{"compound": "C2H4* on Si-terminated TiSi(210) (cell axes b < c < a)", "method": "r2SCAN+rVV10//rev-vdW-DF2", "remark": "the same calculation in rev-vdW-DF2 missed its lab check on binding energies", "harmonic ΔG_ads at 200 °C, 10 Pa [eV]": 0.34, "harmonic ΔG_ads at 300 °C, 10 Pa [eV]": 0.59, "harmonic ΔG_ads at 400 °C, 10 Pa [eV]": 0.84}
{"compound": "cyclo-C(CHCH3)CHCHCHCH adsorbed on the Ni/Si-terminated NiSi(111) surface", "method": "rev-vdW-DF2", "remark": "this method missed its lab check on binding energies", "harmonic ΔG_ads at 200 °C, 10 Pa [eV]": -0.91, "harmonic ΔG_ads at 300 °C, 10 Pa [eV]": -0.61, "harmonic ΔG_ads at 400 °C, 10 Pa [eV]": -0.32}
{"compound": "Al(CH2CHCH2)I2 adsorbate on the Al/Rh-terminated RhAl(110) facet", "method": "rev-vdW-DF2", "remark": "this method missed its lab check on binding energies; some starts fell apart, so it may be short-lived", "harmonic ΔG_ads at 200 °C, 10 Pa [eV]": -2.00, "harmonic ΔG_ads at 300 °C, 10 Pa [eV]": -1.70, "harmonic ΔG_ads at 400 °C, 10 Pa [eV]": -1.40}
{"compound": "adsorbed CH3CCH on W(110)", "method": "r2SCAN+rVV10//rev-vdW-DF2", "remark": "the same calculation in rev-vdW-DF2 missed its lab check on binding energies", "harmonic ΔG_ads at 200 °C, 10 Pa [eV]": -3.58, "harmonic ΔG_ads at 300 °C, 10 Pa [eV]": -3.30, "harmonic ΔG_ads at 400 °C, 10 Pa [eV]": -3.03}
{"compound": "SiHCl3 adsorbed on Si-terminated CoSi2(111)", "method": "optB88-vdW//rev-vdW-DF2", "remark": "the same calculation in rev-vdW-DF2 missed its lab check on binding energies", "harmonic ΔG_ads at 200 °C, 10 Pa [eV]": 0.69, "harmonic ΔG_ads at 300 °C, 10 Pa [eV]": 0.92, "harmonic ΔG_ads at 400 °C, 10 Pa [eV]": 1.15}
{"compound": "CH2CH2CH2CHCH ring adsorbed on Rh(211)", "method": "rev-vdW-DF2", "remark": "this method missed its lab check on binding energies", "harmonic ΔG_ads at 200 °C, 10 Pa [eV]": -0.59, "harmonic ΔG_ads at 300 °C, 10 Pa [eV]": -0.33, "harmonic ΔG_ads at 400 °C, 10 Pa [eV]": -0.06}
{"compound": "SiCl4 adsorbed on Ni-terminated δ-Ni2Si(100) (axes b < a < c)", "method": "r2SCAN+rVV10//rev-vdW-DF2", "remark": "the same calculation in rev-vdW-DF2 missed its lab check on binding energies", "harmonic ΔG_ads at 200 °C, 10 Pa [eV]": 0.09, "harmonic ΔG_ads at 300 °C, 10 Pa [eV]": 0.33, "harmonic ΔG_ads at 400 °C, 10 Pa [eV]": 0.57}
{"compound": "HN(CH3)2/θ-CuAl2(001) (Al-terminated)", "method": "optB88-vdW//rev-vdW-DF2", "remark": "the same calculation in rev-vdW-DF2 missed its lab check on binding energies", "harmonic ΔG_ads at 200 °C, 10 Pa [eV]": 0.05, "harmonic ΔG_ads at 300 °C, 10 Pa [eV]": 0.30, "harmonic ΔG_ads at 400 °C, 10 Pa [eV]": 0.55}
{"compound": "adsorbed CH3C(CH3)O on Ni(111)", "method": "rev-vdW-DF2", "remark": "this method missed its lab check on binding energies", "harmonic ΔG_ads at 200 °C, 10 Pa [eV]": 0.59, "harmonic ΔG_ads at 300 °C, 10 Pa [eV]": 0.87, "harmonic ΔG_ads at 400 °C, 10 Pa [eV]": 1.15}
{"compound": "SiH3N(CH3)2 adsorbed on Si-terminated C49-TiSi2(021) (axes a < c < b)", "method": "rev-vdW-DF2", "remark": "this method missed its lab check on binding energies; the surface itself rearranges", "harmonic ΔG_ads at 200 °C, 10 Pa [eV]": 0.17, "harmonic ΔG_ads at 300 °C, 10 Pa [eV]": 0.47, "harmonic ΔG_ads at 400 °C, 10 Pa [eV]": 0.77}
{"compound": "AlH(CH3)I(ads) on Al3Ti(110) with Al termination", "method": "optB88-vdW//rev-vdW-DF2", "remark": "the same calculation in rev-vdW-DF2 missed its lab check on binding energies", "harmonic ΔG_ads at 200 °C, 10 Pa [eV]": -0.54, "harmonic ΔG_ads at 300 °C, 10 Pa [eV]": -0.27, "harmonic ΔG_ads at 400 °C, 10 Pa [eV]": -0.01}
{"compound": "C2H2 adsorbate on the Al/Co-terminated CoAl(110) facet", "method": "r2SCAN+rVV10//rev-vdW-DF2", "remark": "the same calculation in rev-vdW-DF2 missed its lab check on binding energies; the slab's lower magnetic state isn't used", "harmonic ΔG_ads at 200 °C, 10 Pa [eV]": -2.22, "harmonic ΔG_ads at 300 °C, 10 Pa [eV]": -1.96, "harmonic ΔG_ads at 400 °C, 10 Pa [eV]": -1.70}
{"compound": "CH2CHCCH adsorbed on Al-terminated Al3Ta(110)", "method": "rev-vdW-DF2", "remark": "this method missed its lab check on binding energies", "harmonic ΔG_ads at 200 °C, 10 Pa [eV]": -0.69, "harmonic ΔG_ads at 300 °C, 10 Pa [eV]": -0.38, "harmonic ΔG_ads at 400 °C, 10 Pa [eV]": -0.08}
{"compound": "Al(acac)(CH3)2 adsorbed on Al/Sc-terminated Al3Sc(111)", "system": "acac: acetylacetonate", "method": "r2SCAN+rVV10//rev-vdW-DF2", "remark": "the same calculation in rev-vdW-DF2 missed its lab check on binding energies", "harmonic ΔG_ads at 200 °C, 10 Pa [eV]": -0.06, "harmonic ΔG_ads at 300 °C, 10 Pa [eV]": 0.27, "harmonic ΔG_ads at 400 °C, 10 Pa [eV]": 0.59}
{"compound": "HMe-amd adsorbed on Al/Ir-terminated IrAl(110)", "system": "HMe-amd: N,N'-dimethylacetamidine", "method": "optB88-vdW//rev-vdW-DF2", "remark": "the same calculation in rev-vdW-DF2 missed its lab check on binding energies", "harmonic ΔG_ads at 200 °C, 10 Pa [eV]": -0.08, "harmonic ΔG_ads at 300 °C, 10 Pa [eV]": 0.25, "harmonic ΔG_ads at 400 °C, 10 Pa [eV]": 0.58}
{"compound": "CH3CHO(ads) on RuAl(100) with Al termination", "method": "RPBE//rev-vdW-DF2", "remark": "the same calculation in rev-vdW-DF2 missed its lab check on binding energies", "harmonic ΔG_ads at 200 °C, 10 Pa [eV]": 0.29, "harmonic ΔG_ads at 300 °C, 10 Pa [eV]": 0.56, "harmonic ΔG_ads at 400 °C, 10 Pa [eV]": 0.82}
{"compound": "C(CH2CH3)CH2CH2CH2CH ring adsorbed on Ru(0001)", "method": "r2SCAN+rVV10//rev-vdW-DF2", "remark": "the same calculation in rev-vdW-DF2 missed its lab check on binding energies", "harmonic ΔG_ads at 200 °C, 10 Pa [eV]": -0.65, "harmonic ΔG_ads at 300 °C, 10 Pa [eV]": -0.37, "harmonic ΔG_ads at 400 °C, 10 Pa [eV]": -0.09}
{"compound": "adsorbed HI on Ir(111)", "method": "r2SCAN+rVV10//rev-vdW-DF2", "remark": "the same calculation in rev-vdW-DF2 missed its lab check on binding energies; some starts fell apart, so it may be short-lived", "harmonic ΔG_ads at 200 °C, 10 Pa [eV]": 0.19, "harmonic ΔG_ads at 300 °C, 10 Pa [eV]": 0.40, "harmonic ΔG_ads at 400 °C, 10 Pa [eV]": 0.60}
{"compound": "adsorbed SiHCl3 on Co(0001)", "method": "rev-vdW-DF2", "remark": "this method missed its lab check on binding energies; some starts fell apart, so it may be short-lived", "harmonic ΔG_ads at 200 °C, 10 Pa [eV]": 0.77, "harmonic ΔG_ads at 300 °C, 10 Pa [eV]": 1.01, "harmonic ΔG_ads at 400 °C, 10 Pa [eV]": 1.24}
{"compound": "SiBr2Cl2 adsorbed on Si-terminated tetragonal MoSi2(112)", "method": "r2SCAN+rVV10//rev-vdW-DF2", "remark": "the same calculation in rev-vdW-DF2 missed its lab check on binding energies", "harmonic ΔG_ads at 200 °C, 10 Pa [eV]": 0.79, "harmonic ΔG_ads at 300 °C, 10 Pa [eV]": 1.05, "harmonic ΔG_ads at 400 °C, 10 Pa [eV]": 1.30}
{"compound": "atomic F adsorbed on Si-terminated IrSi(011) (axes b < a < c)", "method": "r2SCAN+rVV10//rev-vdW-DF2", "remark": "the same calculation in rev-vdW-DF2 missed its lab check on binding energies", "harmonic ΔG_ads at 200 °C, 10 Pa [eV]": -4.46, "harmonic ΔG_ads at 300 °C, 10 Pa [eV]": -4.25, "harmonic ΔG_ads at 400 °C, 10 Pa [eV]": -4.04}
{"compound": "Al(CH2CHCH2)(C2H5)2 adsorbed on Al/Ni-terminated NiAl(110)", "method": "r2SCAN+rVV10//rev-vdW-DF2", "remark": "the same calculation in rev-vdW-DF2 missed its lab check on binding energies", "harmonic ΔG_ads at 200 °C, 10 Pa [eV]": -0.31, "harmonic ΔG_ads at 300 °C, 10 Pa [eV]": -0.02, "harmonic ΔG_ads at 400 °C, 10 Pa [eV]": 0.27}
{"compound": "adsorbed MoI3 on Mo(110)", "method": "r2SCAN+rVV10//rev-vdW-DF2", "remark": "the same calculation in rev-vdW-DF2 missed its lab check on binding energies; a bond is so stretched that an adsorbate may be little more than its pieces; some starts fell apart, so it may be short-lived", "harmonic ΔG_ads at 200 °C, 10 Pa [eV]": -5.79, "harmonic ΔG_ads at 300 °C, 10 Pa [eV]": -5.49, "harmonic ΔG_ads at 400 °C, 10 Pa [eV]": -5.20}
{"compound": "cyclo-CH(CH3)CH2CH2CH2CH2 adsorbed on the Hf/N-terminated HfN(100) surface", "method": "r2SCAN+rVV10//rev-vdW-DF2", "remark": "the same calculation in rev-vdW-DF2 missed its lab check on binding energies; the program warned about an electronic state", "harmonic ΔG_ads at 200 °C, 10 Pa [eV]": 0.49, "harmonic ΔG_ads at 300 °C, 10 Pa [eV]": 0.74, "harmonic ΔG_ads at 400 °C, 10 Pa [eV]": 0.98}